Relaxed structures from a DFT study of the reaction Al(CH3)* → Al* + CH3* on Al/Rh-terminated RhAl(110) precovered with 5.9 P per nm²

They can include metastable forms and reference structures, such as a clean host or a free molecule. Learned potentials proposed many of the starting structures, and made any amorphous part.

A slab (Al32P6Rh32), relaxed in rev-vdW-DF2 with the first 32 atoms held:
70
Lattice="10.3569 0 0 -3.4523 9.7646 0 0 0 25" pbc="T T F"
Rh 0.863 1.221 6
Al 3.452 1.221 6
Rh 6.042 1.221 6
Al 8.631 1.221 6
Al 0 3.662 6
Rh 2.589 3.662 6
Al 5.178 3.662 6
Rh 7.768 3.662 6
Rh -0.863 6.103 6
Al 1.726 6.103 6
Rh 4.315 6.103 6
Al 6.905 6.103 6
Al -1.726 8.544 6
Rh 0.863 8.544 6
Al 3.452 8.544 6
Rh 6.042 8.544 6
Al 0 0 8.114
Rh 2.589 0 8.114
Al 5.178 0 8.114
Rh 7.768 0 8.114
Rh -0.863 2.441 8.114
Al 1.726 2.441 8.114
Rh 4.315 2.441 8.114
Al 6.905 2.441 8.114
Al -1.726 4.882 8.114
Rh 0.863 4.882 8.114
Al 3.452 4.882 8.114
Rh 6.042 4.882 8.114
Rh -2.589 7.324 8.114
Al 0 7.324 8.114
Rh 2.589 7.324 8.114
Al 5.179 7.324 8.114
Rh 0.844 1.194 10.181
Al 3.463 1.211 10.244
Rh 6.031 1.24 10.231
Rh 7.772 3.645 10.227
Al -0.013 3.669 10.244
Rh 2.6 3.677 10.177
Rh -0.841 6.1 10.231
Rh 4.303 6.086 10.162
Al 6.931 6.084 10.25
Rh 0.846 8.542 10.227
Al 3.426 8.563 10.248
Rh 6.05 8.555 10.161
Al 8.618 1.222 10.274
Al 5.197 3.669 10.279
Al 1.726 6.122 10.278
Al -1.721 8.532 10.274
Al 1.73 2.446 12.102
Al 5.175 7.317 12.107
Rh 7.762 7.263 12.349
Rh 4.26 9.738 12.349
Rh 2.626 0.043 12.366
Al 5.169 0.024 12.439
Rh -0.835 2.489 12.368
Rh 4.349 2.467 12.389
Al -1.7 4.881 12.438
Rh 0.877 4.922 12.389
Al 3.489 4.934 12.374
Rh 6.112 4.916 12.361
Rh 2.598 7.402 12.361
Al 6.872 9.719 12.389
Al 6.932 2.438 12.48
Al -0.012 7.348 12.48
P 6.199 6.674 14.149
P 4.227 8.069 14.149
P 2.554 1.586 14.239
P 0.647 2.934 14.24
P 3.854 3.411 14.584
P 1.931 4.768 14.583
